First-principles data

rev-vdW-DF2 run on CCCC adsorbed on Si-terminated C54-TiSi2(111) (remark: the surface itself rearranges) finished: minimum adsorbate–surface C–Si distance = 1.87 Å, minimum adsorbate–surface C–Ti distance = 2.17 Å, longest intra-adsorbate C-C bond length = 1.47 Å
rev-vdW-DF2 run on HCO adsorbed on Si-terminated PtSi(011) (axes b < a < c) finished: minimum adsorbate–surface C–Si distance = 1.91 Å, minimum adsorbate–surface C–Pt distance = 2.28 Å, minimum adsorbate–surface O–Si distance = 1.71 Å, r(C–H) within the adsorbate = 1.10 Å, r(C–O) within the adsorbate = 1.40 Å
rev-vdW-DF2 run on C2H5 on Si-terminated RhSi(011) (MnP prototype, axes b < a < c) finished: minimum adsorbate–surface C–Si distance = 1.90 Å, r(C–H) within the adsorbate = 1.10 Å, length of the C–C bond in the adsorbed state = 1.53 Å
rev-vdW-DF2 run on Ni(EtCp)2 adsorbed on Ni/Si-terminated NiSi(111) finished: minimum adsorbate–surface C–Si distance = 1.97 Å, longest intra-adsorbate C-C bond length = 1.55 Å, longest Ni–C bond in the adsorbed species = 2.16 Å
rev-vdW-DF2 run on CH2CHCH2 adsorbed on the Si-terminated NiSi2(111) surface finished: minimum adsorbate–surface C–Si distance = 1.94 Å, r(C–H) within the adsorbate = 1.10 Å, length of the C–C bond in the adsorbed state = 1.55 Å
rev-vdW-DF2 run on CH3C(C)CH adsorbed on the Si-terminated Mo3Si(110) surface finished: minimum adsorbate–surface C–Si distance = 1.86 Å, minimum adsorbate–surface C–Mo distance = 2.08 Å, longest intra-adsorbate C-C bond length = 1.50 Å, longest C–H bond in the adsorbed species = 1.10 Å
rev-vdW-DF2 run on CN on Si-terminated tetragonal MoSi2(112) finished: minimum adsorbate–surface C–Si distance = 1.86 Å, r(C–N) within the adsorbate = 1.17 Å
vdW-DF2 run on CH2 adsorbed on the clean Si-Co-Si-terminated CoSi2(111) surface, adsorbed without dissociation, 0.91/nm² finished: shortest C-Si bond length between adsorbate and surface = 1.83 Å
rev-vdW-DF2 run on CH3CCHC(CH2)O on Co/Si-terminated CoSi(100) with 15.4 preadsorbed Si atoms per nm², surface cell area 1.17 nm² (remark: the surface itself rearranges) finished: minimum adsorbate–surface C–Si distance = 1.96 Å, minimum adsorbate–surface O–Si distance = 1.69 Å, longest intra-adsorbate C-C bond length = 1.53 Å, r(C–O) within the adsorbate = 1.38 Å
rev-vdW-DF2 run on CH2N(CH2)CHC adsorption on Ni-terminated δ-Ni2Si(100), axes ordered b < a < c finished: minimum adsorbate–surface C–Si distance = 1.79 Å, minimum adsorbate–surface C–Ni distance = 1.92 Å, length of the C–C bond in the adsorbed state = 1.36 Å, longest C–N bond in the adsorbed species = 1.42 Å
rev-vdW-DF2 run on CCCCC adsorbed on the Si-terminated NbSi2(10-12) surface finished: minimum adsorbate–surface C–Si distance = 1.87 Å, minimum adsorbate–surface C–Nb distance = 2.31 Å, longest intra-adsorbate C-C bond length = 1.43 Å
rev-vdW-DF2 run on HCO on Si-terminated tetragonal WSi2(112) finished: minimum adsorbate–surface C–Si distance = 1.90 Å, minimum adsorbate–surface O–Si distance = 1.73 Å, r(C–H) within the adsorbate = 1.11 Å, r(C–O) within the adsorbate = 1.40 Å
rev-vdW-DF2 run on CH2CNCH2 adsorbed on Si-terminated IrSi(011) (axes b < a < c) finished: minimum adsorbate–surface C–Si distance = 1.93 Å, minimum adsorbate–surface C–Ir distance = 2.12 Å, r(C–H) within the adsorbate = 1.10 Å, length of the C–C bond in the adsorbed state = 1.52 Å, longest C–N bond in the adsorbed species = 1.43 Å